Crystal  Space group  Case  Method  Remark  Defect formation enthalpy ΔH<sub>f</sub> [eV]
HfZr2TiN4  P3m1  neutral N vacancy (next to 3 Hf and 3 Zr), 32-atom cell, from the pure elements  DFT-HSE06  doubtful: it includes the strain energy of another functional's geometry  3.56